{"compound": "Y₅N", "space_group": "#166", "system": "carbon substitutional on nitrogen, 1-in-4 replacement", "method": "r²SCAN", "electronic DOS in a window of about ±0.4 eV centered on the Fermi energy [states/eV per atom]": 1.095}
{"compound": "Zr₃Ta₅C₈", "space_group": "#8", "system": "neutral oxygen interstitial, 48-atom host supercell", "method": "rMS-RPBEl", "electronic DOS in a window of about ±0.4 eV centered on the Fermi energy [states/eV per atom]": 0.265}
{"compound": "HfNbTi₃C₅", "space_group": "#160", "system": "tungsten substitutional on titanium (site 3 of 3), 1-in-12 replacement", "method": "MS1", "electronic DOS in a window of about ±0.4 eV centered on the Fermi energy [states/eV per atom]": 0.230}
{"compound": "La2RhZn3", "space_group": "Pmm2", "method": "GGA-PBEsol", "electronic DOS in a window of about ±0.4 eV centered on the Fermi energy [states/eV per atom]": 0.727}
{"compound": "CaAu₂In", "space_group": "#225", "system": "mercury substitutional on gold, 1-in-16 replacement", "method": "optB88-vdW", "electronic DOS in a window of about ±0.4 eV centered on the Fermi energy [states/eV per atom]": 0.372}
{"compound": "Ta₃NbC₂N₂", "space_group": "#25", "method": "HSE", "electronic DOS in a window of about ±0.4 eV centered on the Fermi energy [states/eV per atom]": 0.393}
{"compound": "fct CoPt", "system": "iridium substitutional on platinum, Ir doping level: 12.5%", "method": "HSE", "electronic DOS in a window of about ±0.4 eV centered on the Fermi energy [states/eV per atom]": 0.374, "spin polarization P close to the Fermi level [%]": -34.08, "net spin magnetic moment per cell [μB]": 21.23, "highest spin moment of any atom [μB]": 2.487}
{"compound": "TaW₃Se₅Te₃", "space_group": "#156", "system": "arsenic substitutional on selenium (site 1 of 5), 1-in-15 replacement", "method": "HSE12s", "electronic DOS in a window of about ±0.4 eV centered on the Fermi energy [states/eV per atom]": 0.288}
{"compound": "Sc₂BiTe", "space_group": "#166", "system": "neutral bismuth vacancy defect, 28-atom host supercell", "method": "GGA-PBEsol", "electronic DOS in a window of about ±0.4 eV centered on the Fermi energy [states/eV per atom]": 0.623}
{"compound": "Y2Ni4SnGe3", "space_group": "P-4m2", "system": "neutral Ge-on-Ni antisite (site 2 of 3), 30-atom cell", "method": "GGA-PBEsol", "electronic DOS in a window of about ±0.4 eV centered on the Fermi energy [states/eV per atom]": 0.477}
{"compound": "Sr₃MgO", "space_group": "#221", "system": "neutral strontium vacancy defect, 40-atom host supercell", "method": "LAK", "electronic DOS in a window of about ±0.4 eV centered on the Fermi energy [states/eV per atom]": 0.647}
{"compound": "YbHg", "space_group": "#221", "system": "neutral antisite ytterbium on the mercury sublattice, 32-atom host supercell", "method": "HSE", "remark": "doubtful", "electronic DOS in a window of about ±0.4 eV centered on the Fermi energy [states/eV per atom]": 0.454}